When the gas-phase dissociative electron attachment e⁻ + Mo(MeCp)(CO)2(NO) → Mo(MeCp)(CO)(NO)⁻ + CO is calculated with ωB97M-V//ωB97X-D3(BJ) (remark: not checked against measurements), the thermochemical threshold at 0 K is 0.57 eV.
We ran r2SCAN on r2SCAN+rVV10 geometries on a surface O atom (bonded to 2 Al, and to B of the adsorbate; accepting an H bond from O; 0.1 Å above the adsorbate-free surface's top heavy atom) beside the adsorbed product of the step O-H* + B2H6 → O-B2H5* + H2 on hydroxylated α-Al₂O₃(0001) (15.3 bridging OH/nm²) (adsorption density 0.73 nm⁻²) (remark: the product may have lower forms) and found that its Bader charge on O in the ground state is -1.61 e and its Q_Bader of O (final state, incl. core-hole charge) is -0.94 e.